Calculated properties

PBEsol ΔSCF on r2SCAN+rVV10 geometries run on bare Ru(0001), surface Ru atom (bonded to 9 Ru, and to O and C of the adsorbate; level with the adsorbate-free surface's top heavy atom; one of 4 alike) beside intact adsorbed dicobalt hexacarbonyl tert-butylacetylene, coverage 0.63 per nm² (remark: its lab check passed, but had no case like this; partly dissociated, with a bond stretched by over 18%) finished: core-level Ru 3d5/2 binding energy (from the Fermi level, calibrated to one measured line) = 279.89 eV, core-level Ru 3d5/2 binding-energy shift (relative to the substrate's own line) = -0.10 eV
r2SCAN ΔSCF on r2SCAN+rVV10 geometries run on hydroxylated m-ZrO2(-111) at a bridging OH coverage of 4.5 nm⁻², Ru atom (bonded to 10 C) of intact adsorbed Ru(EtCp)2, θ = 0.75 nm⁻² (remark: its lab check passed, but had no case like this; its calibration, in a metal, may not carry over; less sure for a transition metal in a compound) finished: core-level Ru 3d5/2 binding energy (from the vacuum level of the adsorbate-free surface, calibrated to one measured line) = 285.04 eV